formula & space group & system & functional & result \\
\hline
La2H2Cl3I & P3m1 & F substituting for Cl (site 2 of 3), 1 in 12 & HSE06+D3 & calculated largest eigenvalue gap in the neighborhood of the Fermi level 4.568 eV; calculated occupied-unoccupied gap 4.568 eV \\
tetragonal Mg4SeSTe2 & No. 82 & - & DFT (r2SCAN) & mh* (harmonic average over directions) 0.769 m_0; Hill-averaged shear modulus GH 16.46 GPa; modulus of elasticity (Hill average) 44.09 GPa; energy relative to the composition-weighted average of Mg2SeTe and Mg2STe in their I-42d forms 1.050 meV per atom; Voigt-Reuss-Hill Poisson ratio ν_VRH 0.340; polycrystalline P-wave velocity 4.490 km s⁻¹ \\